First-principles data

CaLa2Ag6 [No. 191]; r2SCAN meta-GGA; calculated electronic band gap: 0.00 eV
HgF [No. 139]; HSEsol; calculated electronic band gap: 2.44 eV
Bi2Sb4O8BrCl [I4/mmm]; evGW@r2SCAN; calculated electronic band gap: 1.69 eV
TaCo3 [No. 139]; HSEsol; calculated electronic band gap: 0.00 eV